Computed values

| Compound | Space group | Case | Theory | Result |
|---|---|---|---|---|
| Ag5Ca | F-43m | - | vdW-DF-cx | lowest optical phonon frequency at Γ (imaginary shown as negative) 48.09 cm^-1 |
| orthorhombic β-lithium aluminum oxide | - | - | r²SCAN | lowest optical phonon frequency at Γ (imaginary shown as negative) 198.9 cm^-1 |
| AuZr2Mg | P4mm | - | PBEsol | lowest optical phonon frequency at Γ (imaginary shown as negative) 88.62 cm^-1; 300 K lattice-scattering resistivity in the basal plane 29.77 μΩ·cm; c-axis electron-phonon resistivity at 300 K 28.20 μΩ·cm; dimensionless electron–phonon coupling λel-ph 0.387; electronic MFP λe (T = 300 K) 7.456 nm |
| LaYRu2Co2B4 | C222 | +1.5% uniaxial strain along [100] | HSE06 | lowest optical phonon frequency at Γ (imaginary shown as negative) 111.0 cm^-1 |
| Zn5S2SeTe2 | R3m | - | r²SCAN | lowest optical phonon frequency at Γ (imaginary shown as negative) 34.84 cm^-1 |
| NbNiCuAl | F-43m | - | PBEsol | lowest optical phonon frequency at Γ (imaginary shown as negative) 139.0 cm^-1 |
| Cu5Rh | P4/mmm | - | HSE06 | lowest optical phonon frequency at Γ (imaginary shown as negative) 82.64 cm^-1 |
| ScInCu2O4 | C2/m | - | PBEsol | lowest optical phonon frequency at Γ (imaginary shown as negative) 60.68 cm^-1; average lattice thermal conductivity at 300 K 13.29 W/mK; isotopically pure lattice thermal conductivity κ_pure at 300 K, averaged over x, y and z 13.40 W/mK |
| In4NSbPAs | Cm | +1.5% uniaxial strain along [010], other dimensions held | PBEsol | lowest optical phonon frequency at Γ (imaginary shown as negative) 38.14 cm^-1 |
| Al3GaAs3Sb | P3m1 | +2.4% biaxial strain in the (0001) plane, other dimensions held | HSE06 | lowest optical phonon frequency at Γ (imaginary shown as negative) 48.88 cm^-1 |
| Sc3YO8 | Cm | -0.8% biaxial strain in the (010) plane | r²SCAN | lowest optical phonon frequency at Γ (imaginary shown as negative) 154.8 cm^-1; average electronic part of the relative permittivity 4.333; directionally averaged long-wavelength refractive index 2.082 |
| Rb2Li2ThO4 | C2/m | - | r2SCAN+D4 | lowest optical phonon frequency at Γ (imaginary shown as negative) 52.24 cm^-1; average electronic part of the relative permittivity 3.088; directionally averaged long-wavelength refractive index 1.757 |
| InRb2H5 | I4mm | - | r²SCAN | lowest optical phonon frequency at Γ (imaginary shown as negative) -225.5 cm^-1; average electronic part of the relative permittivity 2.802; directionally averaged long-wavelength refractive index 1.674 |
| cubic antiperovskite Ca3GeO | - | -0.75% uniaxial strain along [001] | BEEF-vdW | lowest optical phonon frequency at Γ (imaginary shown as negative) 84.55 cm^-1 |
| AuSr2O2Br | R-3m | - | PBEsol | lowest optical phonon frequency at Γ (imaginary shown as negative) 53.70 cm^-1; average electronic part of the relative permittivity 3.984; directionally averaged long-wavelength refractive index 1.996; refractive index difference ne − no -0.003 |
| PtRh2Cu | I-4m2 | - | PBEsol | lowest optical phonon frequency at Γ (imaginary shown as negative) 159.4 cm^-1; 300 K lattice-scattering resistivity in the basal plane 6.470 μΩ·cm; c-axis electron-phonon resistivity at 300 K 18.74 μΩ·cm; dimensionless electron–phonon coupling λel-ph 0.168; electronic MFP λe (T = 300 K) 13.82 nm |